Computed values

compound; space group; functional; result
C₂H₂F₃KO₄S; P2₁/c, #14; r2SCAN+rVV10; "electrons per atom (filled shells, K 3p) 6.0; band centre from the valence band top (filled shells, K 3p) -10.58 eV; electrons per atom (filled shells, H 1s) 0.7; band centre from the valence band top (filled shells, H 1s) -4.88 eV; electrons per atom (filled shells, C 2p) 2.1; band centre from the valence band top (filled shells, C 2p) -6.04 eV"
In₂CsBr₃; Pmc2₁, #26; r2SCAN+rVV10; "electrons per atom (filled shells, Cs 5p) 6.0; band centre from the valence band top (filled shells, Cs 5p) -8.25 eV; electrons per atom (filled shells, In 5s) 1.7; band centre from the valence band top (filled shells, In 5s) -3.10 eV; electrons per atom (filled shells, In 5p) 1.1; electrons per atom (filled shells, Br 4p) 5.5"
InLiKI₃; P2₁/m, #11; r2SCAN+rVV10; "electrons per atom (filled shells, K 3p) 6.0; band centre from the valence band top (filled shells, K 3p) -13.57 eV; electrons per atom (filled shells, In 5s) 1.9; band centre from the valence band top (filled shells, In 5s) -2.58 eV; electrons per atom (filled shells, In 5p) 1.0; electrons per atom (filled shells, I 5p) 5.5"
AlTa₂Ti; P4/mmm, #123; r2SCAN; "electrons per atom (filled shells, Ti 3d) 2.8; band centre from the Fermi level (filled shells, Ti 3d) -1.55 eV; electrons per atom (filled shells, Ta 5d) 4.1; band centre from the Fermi level (filled shells, Ta 5d) -1.97 eV; electrons per atom (filled shells, Al 3p) 2.5; band centre from the Fermi level (filled shells, Al 3p) -2.79 eV"
CrLi₆O₅Br; I-4m2, #119; r2SCAN+U; "electrons per atom (filled shells, Cr 3d) 4.0; band centre from the valence band top (filled shells, Cr 3d) -5.07 eV; electrons per atom (filled shells, Br 4p) 5.6; band centre from the valence band top (filled shells, Br 4p) -2.76 eV; electrons per atom (filled shells, O 2p) 5.1; band centre from the valence band top (filled shells, O 2p) -3.59 eV"
GaIn₂Rh₂; P4/mbm, #127; r2SCAN; "electrons per atom (filled shells, Ga 4s) 1.1; band centre from the Fermi level (filled shells, Ga 4s) -7.13 eV; electrons per atom (filled shells, Ga 4p) 1.9; band centre from the Fermi level (filled shells, Ga 4p) -4.23 eV"
AgY₂Ge; P2₁/m, #11; r2SCAN; "electrons per atom (filled shells, Y 4d) 2.0; band centre from the Fermi level (filled shells, Y 4d) -2.03 eV; electrons per atom (filled shells, Ag 4d) 9.7; band centre from the Fermi level (filled shells, Ag 4d) -5.52 eV; electrons per atom (filled shells, Ge 4s) 1.4; band centre from the Fermi level (filled shells, Ge 4s) -8.66 eV"
PuRhHg; Cmcm; r2SCAN; "electrons per atom (filled shells, Hg 5d) 9.9; band centre from the Fermi level (filled shells, Hg 5d) -7.60 eV"
Pt₂NiFe; I4/mmm, #139; r2SCAN; "electrons per atom (filled shells, Fe 3d) 6.4; band centre from the Fermi level (filled shells, Fe 3d) -3.74 eV; electrons per atom (filled shells, Ni 3d) 8.8; band centre from the Fermi level (filled shells, Ni 3d) -1.98 eV; electrons per atom (filled shells, Pt 5d) 9.0; band centre from the Fermi level (filled shells, Pt 5d) -3.80 eV"
K₂PdS₂O₈; P-1, #2; r2SCAN; "electrons per atom (filled shells, K 3p) 6.0; band centre from the valence band top (filled shells, K 3p) -11.64 eV; electrons per atom (filled shells, Pd 4d) 8.6; band centre from the valence band top (filled shells, Pd 4d) -1.25 eV; electrons per atom (filled shells, S 3p) 1.2; band centre from the valence band top (filled shells, S 3p) -6.85 eV"
NbTiGe₂As₂; P4mm, #99; r2SCAN; "electrons per atom (filled shells, Ge 4p) 2.8; electrons per atom (filled shells, As 4s) 1.6; band centre from the Fermi level (filled shells, As 4s) -11.02 eV; electrons per atom (filled shells, As 4p) 3.5; band centre from the Fermi level (filled shells, As 4p) -3.22 eV"
VMnK₂F₆; Fm-3m, #225; r2SCAN+U; "electrons per atom (filled shells, F 2p) 5.7; band centre from the valence band top (filled shells, F 2p) -6.32 eV"
AgMg₁₁Sr; C2/m, #12; r2SCAN; "electrons per atom (filled shells, Ag 4d) 9.9; band centre from the Fermi level (filled shells, Ag 4d) -5.22 eV"
AuP; Imma, #74; r2SCAN; "electrons per atom (filled shells, Au 5d) 9.6; band centre from the valence band top (filled shells, Au 5d) -3.35 eV; electrons per atom (filled shells, P 3p) 3.5; band centre from the valence band top (filled shells, P 3p) -4.16 eV"
C₄H₈F₄MoN₂O₄Zn; P3₁21, #152; r2SCAN+rVV10; "electrons per atom (filled shells, F 2p) 5.6; band centre from the valence band top (filled shells, F 2p) -3.61 eV"
Al₃IrCa₃Ge₂; P-62m, #189; r2SCAN; "electrons per atom (filled shells, Ir 5d) 8.3; band centre from the Fermi level (filled shells, Ir 5d) -2.29 eV; electrons per atom (filled shells, Al 3p) 2.3; band centre from the Fermi level (filled shells, Al 3p) -3.08 eV; electrons per atom (filled shells, Ge 4s) 1.5; band centre from the Fermi level (filled shells, Ge 4s) -8.13 eV"